Calculated properties

Task: estimate the HSE06+D3 result for YSeI in Pmmn.
Answer: calculated Eg^dir 2.90 eV, mass density 4.96 g/cc and formation energy with respect to competing phases 26 meV/atom